compound & case & method & remark & reaction energy from isolated reactants to isolated products [eV] \\
\hline
As dangling bond with one As, one Ga and one In back-bond near the Al₂O₃/As-terminated In₀.₅Ga₀.₅As(001) interface & 1.4 Å into the In0.5Ga0.5As from interface 2, the lower As-terminated (001) face of In0.5Ga0.5As against Al2O3, total charge 0, reaction: As• + HF → As-F + H & HSE06 & one path at one site in one model; the dangling bond's spin starts on another atom; not checked against measurements & 2.02 \\
a Si dangling bond (backed by three C) near the interface of SiO2 on 4H-SiC(1-100) & 0.2 Å into the 4H-SiC from interface 1, total charge 0, reaction: Si• + HF → Si-F + H & r2SCAN & one path at one site in one model; not checked against measurements & -0.56 \\
a Si dangling bond (backed by three Si) near the interface of Si2N2O on Si(001) & 1.0 Å into the Si from interface 2, total charge 0, reaction: Si• + H2 → Si-H + H & RPBE & one path at one site in one model; an end point may not be fully relaxed; the same calculation in HSE06 missed its lab check & 1.51 \\
dangling bond on an N atom bonded to two Si atoms close to the interface of nitrided SiO₂ with Si(001) & 1.9 Å into the amorphous SiO2 from interface 2, total charge 0, reaction: N• + H2 → N-H + H & HISS & one path at one site in one model; not checked against measurements & -0.70 \\